We ran PBE on the (110) surface of cubic VNiP (F-43m, No. 216) (t_film = 7.6 Å) (remark: doubtful: it includes the strain energy of another functional's geometry) and found that its specific surface energy is 1.42 J m-2.

We ran HSE06@PBE on a freestanding sheet of orthorhombic SnGeSe2 (Pmc21, No. 26) (1L) and found that its calculated bandgap is 1.56 eV.